1. CH2CHCH on nickel-terminated δ-Ni2Si(100) (axes b < a < c) with a pre-existing silicon coverage of 15.3 atoms per nm², surface cell area 1.05 nm²: RPBE//rev-vdW-DF2 (remark: the same calculation in rev-vdW-DF2 missed its lab check on clean surfaces; the surface itself rearranges) formation energy (reference species: CH4(g), H2(g)) 3.40 eV, adsorption energy relative to that on the clean surface (positive = destabilized) -0.45 eV
2. RuH adsorbed on the Al/Ru termination of RuAl(110): optB88-vdW//rev-vdW-DF2 (remark: the same calculation in rev-vdW-DF2 missed its lab check) ΔE_form with Ru(s) and H2(g) as reference states 1.21 eV